Calculated properties

formula	system	method	remark	min(a$_{pc}$, b$_{pc}$, c$_{pc}$) [Å]	length of the middle pseudocubic axis [Å]	pseudocubic long-axis length [Å]
monoclinic Hf$_{0.5}$Zr$_{0.5}$O$_2$ (P21/c) with uncompensated O vacancies on 6.25% of O sites	zero external stress, random alloy modelled by one Hf$_{16}$Zr$_{16}$O$_{60}$ SQS	r²SCAN	not checked against measurements	5.116	5.214	5.265
monoclinic (P21/c) HfO2 with Sc on 12.5% of the cation sites and Ta on 12.5% of the cation sites	stress-free, one quasi-random Hf24Sc4Ta4O64 cell	DFT-LDA	not checked against measurements	5.024	5.121	5.190
antipolar o-phase of HfO$_2$ with space group P 2_1/b 2_1/c 2_1/a (Pbca)	in-plane cell vectors of the polar phase's (011) plane scaled by -2% biaxial strain, own orientation of lowest energy	r²SCAN+rVV10	not checked against measurements	4.995	5.037	5.126
Hf$_{0.5}$Zr$_{0.5}$O$_2$ with the monoclinic P21/c structure and dual cation substitution by Al (6.25%) and Ta (6.25%)	epitaxially strained to the (001) plane of the polar phase at +2% biaxial strain, in its own lowest-energy orientation, single Hf$_{14}$Zr$_{14}$Al$_2$Ta$_2$O$_{64}$ SQS	GGA-PBEsol	not checked against measurements	5.090	5.096	5.348